Computed values

[HSE06 hybrid DFT] Ba2CdAs2 (Ibam): calculated smallest direct gap = 1.511 eV
[RS-DDH] Mg₂SnO₄ (C2/m), +1.5% uniaxial strain along [100], other dimensions held: calculated smallest direct gap = 5.374 eV
[HSE06 hybrid DFT] Sr₄Hf₃O₁₀ (I4/mmm), +1% biaxial strain in the (110) plane: calculated smallest direct gap = 5.570 eV
[HSE06 hybrid DFT] MgTlAlTe4 (I-4): calculated smallest direct gap = 1.495 eV, hole mass (harmonic mean over directions) = 0.304 m_e
[r2SCAN meta-GGA] LaTiNO₂ (Pmma): calculated smallest direct gap = 1.135 eV
[DFT (PBEsol)] SnGeSi4N8 (Pm), +0.5% uniaxial strain along [100]: calculated smallest direct gap = 2.818 eV
[HISS] La₂OS₂ (P4/nmm): calculated smallest direct gap = 1.049 eV, hole mass (harmonic mean over directions) = 1.147 m_e
[rVV10] C₁₆H₁₁N₃ (P1̄), at 1 GPa: calculated smallest direct gap = 1.661 eV
[HISS] C₆H₁₀Cl₄N₄Pd (P1̄): calculated smallest direct gap = 4.463 eV
[TPSSh] H₄SnNCl₃ (R3), on the lattice of H4SnNBr3: calculated smallest direct gap = 4.186 eV
[rVV10] Pd₂TeSeO₆ (Cm), -1% uniaxial strain along [010]: calculated smallest direct gap = 0.859 eV
[HSE06 hybrid DFT] ordered Ca₀.₅Ba₀.₅InCl₃ (R3), on the lattice of CaIn2PbCl6: calculated smallest direct gap = 4.546 eV
[evGW0@PBEsol] Al₂GeTe (I4̄2d), at 4 GPa: calculated smallest direct gap = 1.477 eV
[GW (G₀W₀@HSE06)] ordered RbMg₀.₅Hg₀.₅F₃ (Fm3̄m): calculated smallest direct gap = 7.216 eV
[DD-PBE0] α-cristobalite GeO2 (P41212): calculated smallest direct gap = 7.503 eV; vs measured: GeO2 (rutile, P42/mnm): band gap 4.68 eV
[HSE06+D3(BJ)] C₄H₈N₁₀O₈ (P1̄): calculated smallest direct gap = 3.909 eV